| formula | symmetry | system | method | remark | defect formation energy [eV] |
|---|---|---|---|---|---|
| trigonal Ti<sub>3</sub>S<sub>4</sub>Se<sub>2</sub> | P3m1 | neutral V<sub>S</sub> (site 1 of 4), 36-atom supercell, elemental reference states | LDA | doubtful: it includes the strain energy of another functional's geometry | 2.7 |
| monoclinic Cd<sub>5</sub>S<sub>3</sub>Se<sub>2</sub> | C2 | neutral Se<sub>S</sub> (site 2 of 2), 30-atom supercell, elemental reference states | LDA | doubtful: it includes the strain energy of another functional's geometry | 0.2 |
| rhombohedral Ca<sub>2</sub>YAl<sub>9</sub> | R-3m | neutral V<sub>Al</sub> (site 3 of 3), 48-atom supercell, elemental reference states | LDA | doubtful: it includes the strain energy of another functional's geometry | 1.1 |
| rhombohedral V<sub>7</sub>Zn | R-3m | neutral v<sub>V</sub> (next to 7 V and 1 Zn), 32-atom supercell, Zn-rich conditions | HSE06 | doubtful: it includes the strain energy of another functional's geometry | 2.4 |